DFT results

monoclinic Ga₂O₃, Sn dopant on a Ga site adjacent to a Mg dopant on a Ga site by HSE06 hybrid DFT → net spin moment (charge +1) 1 μB, net spin moment (charge 0) 0 μB
polar orthorhombic HfO₂, Heᵢ migration, q = 0 by RPA+ on r2SCAN's orbitals (remark: this method missed its lab check) → migration barrier (along [0 0 1]) 1.49 eV
CrP (#62), neutral missing Cr atom, under chromium-rich conditions by r2SCAN meta-GGA → formation energy 1.9 eV
(110) Sc₆Ru₇Al₁₆ surface (#225), outermost layer half a layer of Al, subsurface 2 Sc by r2SCAN meta-GGA → work function 4.1 eV
(110) BiAl₂S₄ surface (#126), outermost layer half a layer of Bi, subsurface S, from the bulk band edges by r2SCAN meta-GGA → electron affinity 2.7 eV
YSi₃N₅ (#19), C dopant on a N site, site 4a: 0.23 0.15 0.98 by r2SCAN with HSE06 band edges → transition level above valence band (+1/0) 0.72 eV, transition level below conduction band (+1/0) 4.43 eV, transition level above valence band (0/-1) 1.75 eV, transition level below conduction band (0/-1) 3.39 eV
lisiguangite (BiCuPtS₃), (010) surface, outermost layer BiCuPtS₃, subsurface BiCuPtS₃ by r2SCAN meta-GGA → surface energy 0.7 J/m2
BaZn(BO₃)F (#174), La dopant on a Ba site by r2SCAN with HSE06 band edges (remark: further charges may be stable) → unpaired electrons (charge +1) 0.00, unpaired electrons (charge 0) 1
Ca₂PdO₄ (#55), Y dopant on a Ca site by r2SCAN with HSE06 band edges (remark: further charges may be stable) → emission width at 300 K (hole capture at charge 0) 0.50 eV
MgZn₃Se₄ (#121), antisite Zn on the Se sublattice by r2SCAN with HSE06 band edges → transition level above valence band (+2/+1) 1.41 eV, transition level below conduction band (+2/+1) 1.27 eV, transition level above valence band (+1/0) 1.61 eV, transition level below conduction band (+1/0) 1.06 eV, transition level above valence band (0/-1) 2.41 eV, transition level below conduction band (0/-1) 0.26 eV
CdZnS2 (Pmc21), S vacancy, site 2a at 0 0.18 0.39, in the growth that favours it most by r2SCAN with HSE06 band edges (remark: further charges may be stable) → formation energy with Fermi level in mid gap 1.52 eV
MgW0.25Mo0.75O4 (P2/c), random alloy by r2SCAN meta-GGA → mean nearest neighbour distances (W–O) 1.85 Å, mean nearest neighbour distances (Mo–O) 1.83 Å